## C on O's site with added H near the interface of amorphous HfO2 on amorphous InGaZn4O7, 0.2 Å into the amorphous HfO2 from interface 1
r2SCAN meta-GGA results
remark: one site in one model; the glass itself may hold the carrier; the passivant doesn't stay bonded at the defect; includes a wider rearrangement of the stack; an unsure charge correction; the same calculation in HSE06 missed its lab check
thermodynamic charge-state transition energy (+7/+5) measured from the valence band top of amorphous InGaZn4O7: 1.22 eV

## W_Zn near the a-Al2O3/a-InGaZn4O7 interface, distance from interface 1 into the amorphous Al2O3: 0.0 Å
HISS results
remark: one site in one model; one charge is only metastable; the same calculation in HSE06 missed its lab check
thermodynamic charge-state transition energy (+2/+1) measured from the valence band top of amorphous InGaZn4O7: 3.87 eV
thermodynamic charge-state transition energy (+1/0) measured from the valence band top of amorphous InGaZn4O7: 3.84 eV